DFT-LDA gives tetragonal Zr4N3(100) surface (space group I4/mmm) (4.5 Å thick) a calculated band gap of 0.00 eV.
r²SCAN gives Te substituting for As (site 1 of 3) in In5Al3P5As3 (space group P3m1) (1 in 9) a substitutional energy of 1.19 eV.
HSE06+D3(BJ) gives Ga substituting for Zr in 1T-ZrTe2 (space group P-3m1) (11.1% Ga) a mean density of states in a window of roughly ±0.4 eV centred on E_F of 0.203 states/eV per atom.
HSE predicts that tetragonal Zr5Zn4Ga(110) surface (space group P4/mmm) (8.7 Å thick) has a calculated band gap of 0.00 eV.
r²SCAN predicts that a neutral V_Mg center in wurtzite MgSe (space group P63mc) (36 atoms per supercell) has a calculated widest gap in the density of states around E_F of 2.949 eV and a calculated ε(lowest unoccupied) − ε(highest occupied) of 0.000 eV. Experiment gives undoped MgSe (zinc blende, F-43m) a band gap of 4.05 eV (300 K).
HSE gives trigonal K2AlF6(10-10) surface (space group P-3m1) (9.7 Å thick) (remark: doubtful: it includes the strain energy of another functional's geometry) a surface energy per unit area of 0.18 J m⁻².
HSE gives tetragonal AgZnPS4 (space group I-4) a calculated band gap of 3.64 eV. In experiments on AgZnPS4 (phase not stated), the band gap is 2.76 eV.
r²SCAN+rVV10+SOC gives tetragonal Pb4CdS5 (space group I4) (remark: doubtful: it includes the strain energy of another functional's geometry) an E_form of -0.63 eV atom⁻¹.
r²SCAN predicts that orthorhombic NaOsO3(100) surface (space group Pnma) (5.4 Å thick) has an average distance from each atom to its closest neighbor of 1.967 Å, a slab thickness between the outermost nuclei of 5.263 Å and a shortest nearest-neighbor distance of 1.759 Å.
HSE predicts that a neutral V_Mo center (next to 6 Mo, 3 Ni and 3 Ru) in hexagonal Mo3Ru2Ni (space group P-6m2) (54 atoms per supercell) has a mean density of states in a window of roughly ±0.4 eV centred on E_F of 0.659 states/eV per atom.
r²SCAN gives β-SrCN2(11-20) surface (7.9 Å thick) a VBM depth below vacuum of 4.19 eV.
rev-vdW-DF2 predicts that Nb substituting for Hf in Hf2AlGe4 (space group P-4m2) (1 in 8) has a mean density of states in a window of roughly ±0.4 eV centred on E_F of 0.267 states/eV per atom.
PBEsol+DMFT predicts that hexagonal Y2FeCo3(10-10) surface (space group P63/mmc) (4.4 Å thick) has a largest paramagnetic-state d-shell local moment at long times of 2.180 μ_B and a maximum equal-time d-shell moment of 2.530 μ_B.
GGA-PBEsol predicts that a Ce_Ca center in orthorhombic Ca2Al2O5 (space group Ima2) (substitution level 1/8) has a unit-cell parameter a of 14.46 Å, a lattice constant b of 5.395 Å, a c-axis length of 5.254 Å, an average distance from the dopant site to its 7 nearest neighbors of 2.492 Å and a relative change in volume per atom of 1.377 %.
r²SCAN predicts that a Si_N center (next to 4 In and 2 Sc) in orthorhombic YSc2In3N6 (space group Pmmm) (substitution level 1/24) has a net spin magnetization integrated over the cell of 1 μ_B and a maximum site-projected spin moment of 0.340 μ_B.
DFT-LDA gives rhombohedral ZnCd3Se8 (space group R-3) a volume per atom of 22.5 Å^3/atom.
BLYP gives triclinic LaCoN3(100) surface (space group P-1) (8.1 Å thick) a calculated band gap of 0.42 eV.
HSE gives orthorhombic MgZn2S2Se(010) surface (space group Imm2) (11.8 Å thick) a VBM depth below vacuum of 6.63 eV.
r²SCAN predicts that a Hf_Ni center in L12 PtNi3 (substitution level 1/24) (remark: doubtful) has a substitutional energy of -1.81 eV.
HSE predicts that cubic RhAsS(110) surface (space group P213) (4.1 Å thick) has a calculated band gap of 0.65 eV. In experiments on bulk RhAsS (phase not stated), the band gap is 1.2 eV.
PET-MAD-S 1.6 (machine-learned potential) predicts that the (100) surface of In3Al2AsSb4 (space group I-4m2) (6.7 Å film) has a surface energy per unit area of 0.56 J m⁻².
r²SCAN+D3(BJ) gives monoclinic Cu2HgSiS3Se(010) surface (space group Cm) (3.9 Å thick) a calculated minimum direct band gap of 1.506 eV.
HSE predicts that the (10-10) surface of Ti2ZnAl3 (space group P63/mmc) (4.4 Å film) has a calculated band gap of 0.00 eV.
GGA-PBEsol predicts that the (101) surface of Cu2CoBr4 (space group I-42m) (4.9 Å film) has a maximum site-projected spin moment of 2.248 μ_B.
r²SCAN gives triclinic NaIBr3(001) surface (space group P-1) (16.1 Å thick) an electron affinity (EA) of 4.86 eV.
HSE predicts that a neutral Ga_Sc center in rhombohedral Sc2In2GaN5 (space group R-3m) (30 atoms per supercell) has a mean outward relaxation of the nearest neighbours around the defect of -0.055 Å and a largest displacement magnitude among host-lattice atoms of 0.073 Å.
HSE predicts that the (110) surface of CuSbS2 (space group C2/c) (9.8 Å film) has a calculated band gap of 0.88 eV. Measurements on bulk CuSbS2 (phase not stated) find a band gap of 1.55 eV (300 K, indirect, optical absorption).
r²SCAN gives a neutral Sb_Sn center in orthorhombic ZnGaSnSb3 (space group Imm2) (pure-element reservoirs, 30-atom supercell) a defect formation enthalpy ΔH_f of 0.89 eV.
r²SCAN+D3(BJ) gives LuScCl4Br2 (space group C2) a ρ_calc of 3.784 g/cm^3, an average distance from each atom to its closest neighbor of 2.546 Å, a unit-cell parameter a of 6.508 Å, a lattice constant b of 11.65 Å, a c-axis length of 6.365 Å and a lattice angle β of the conventional cell of 108.5 deg.
r²SCAN predicts that a Cu_Cd center (site 2 of 2) in orthorhombic BeCd3O4 (space group Pmn21) (substitution level 1/12) has a unit-cell parameter a of 6.568 Å, a lattice constant b of 5.820 Å, a c-axis length of 5.384 Å, an average distance from the dopant site to its 4 nearest neighbors of 1.995 Å and a relative change in volume per atom of -2.373 %.
vdW-DF3-opt1 gives cubic MgGa5O8 (space group F-43m) a mean density of states in a window of roughly ±0.4 eV centred on E_F of 0.085 states/eV per atom.
HSE predicts that monoclinic Ag2HgSiSeTe3 (space group Cm) has a unit-cell parameter a of 8.812 Å, a lattice constant b of 8.778 Å, a c-axis length of 7.596 Å, a ρ_calc of 6.227 g/cm^3, an average distance from each atom to its closest neighbor of 2.532 Å and an average distance from Hg to its 4 nearest neighbors of 2.871 Å.